DFT results

(101)-oriented inverse spinel CuGa2O4 surface (Imma), outermost layer half a layer of Cu, subsurface Ga, from the bulk band edges by DFT-HSE06 -> electron affinity (EA) 3.7 eV
LaV2O6(IO3) (Pbcm), O vacancy, site 4d at 0.48 1.0 0.25 by r2SCAN with HSE06 band edges -> ZPL position for electron capture by a center of charge +1 1.98 eV, Franck–Condon shift for electron capture at charge +1 0.76 eV, ⟨ħω⟩ (e⁻ capture, initial q = +1) 60 meV, lower bound on the HR factor for electron capture at charge +1 12.6, classical barrier height Eb for radiationless electron capture at defect charge +1 0.49 eV, emission peak energy for radiative electron capture in charge state +1 1.22 eV